r2SCAN meta-GGA run on La3Co3Zn intermetallic (space group Cmcm, no. 63) finished: average atomic basin volume of lanthanum from Bader analysis = 24.6 Å^3, average atomic basin volume of cobalt from Bader analysis = 19.3 Å^3, average atomic basin volume of zinc from Bader analysis = 19.6 Å^3
r2SCAN meta-GGA run on ScTiPd4Al2 intermetallic (space group P4/mmm, no. 123) finished: ε_2^inter(0.5 eV) = 60, ε_2^inter(0.75 eV) = 34, ε_2^inter(1 eV) = 36, ε_2^inter(1.25 eV) = 23, ε_2^inter(1.5 eV) = 16, ε_2^inter(2 eV) = 12
r2SCAN meta-GGA run on BaAg10Zn2 intermetallic (space group Fmmm, no. 69) finished: stiffness coefficient c44 = 38.8 GPa, stiffness coefficient c55 = 11.1 GPa, stiffness coefficient c66 = 10.4 GPa
r2SCAN meta-GGA run on Mg3Au8 (space group C2/m) finished: formation energy = -0.42 eV per atom
r2SCAN meta-GGA run on Sc3InO (space group Cmcm) finished: mean imaginary part of the interband dielectric function from 800 to 2500 nm = 23
r2SCAN meta-GGA run on Zr2Nb intermetallic (space group P4/nmm, no. 129) finished: ε_2^inter(3 eV) = 16, ε_2^inter(5 eV) = 11
r²SCAN+rVV10 run on PtTe2Se2 (space group C2/m, no. 12) finished: density of states at the Fermi level = 0.22 per eV per atom
r²SCAN+SOC run on LiTlPbCl4 (space group P21/m) finished: r2SCAN band gap with spin-orbit coupling = 3.39 eV